transition-state theory on r²SCAN+rVV10 run on (101)-oriented alpha-cristobalite SiO₂ with a silanol number of 4.9 OH/nm2 (all single silanols), reaction O-AlMe2* + AcOH → O-AlMe(OAc)* + CH4 (co-reactant's ligand exchange; following O-H* + AlMe3 → O-AlMe2* + CH4; the grafted Al is bonded to one O and one OH of the surface), cell area 1.63 nm² (remark: this method missed its lab check on barriers) finished: decadic logarithm of the unimolecular rate constant (s⁻¹) for reaction of the adsorbed complex at 100 °C = 10.0, decadic logarithm of the unimolecular rate constant (s⁻¹) for reaction of the adsorbed complex at 200 °C = 10.8, decadic logarithm of the unimolecular rate constant (s⁻¹) for reaction of the adsorbed complex at 300 °C = 11.2, decadic logarithm of the unimolecular rate constant (s⁻¹) for reaction of the adsorbed complex at 400 °C = 11.6